Calculated properties

When tetragonal Nb$_{8}$Pd (No. 139) is calculated with SG4, the density of states N(E) averaged over approximately E$_{F}$ ± 0.2 eV is 0.873 states/eV per atom.

We ran OFR2 on Sn2PbSi (I-42d) (-2% uniaxial strain along [110]) and found that its theoretical band gap E$_{g}$ is 0.00 eV.